Computed values

When TaMo (No. 65) is calculated with r2SCAN, the N(E) within ~0.2 eV of E_F is 0.687 states/eV per atom, the average electron speed at the Fermi level is 6.810 10⁵ m/s, the Hill shear modulus is 74.88 GPa, the E_VRH is 203.1 GPa, the polycrystalline Poisson's ratio ν (Hill average) is 0.356 and the longitudinal acoustic velocity (polycrystalline average) is 4.928 km/s.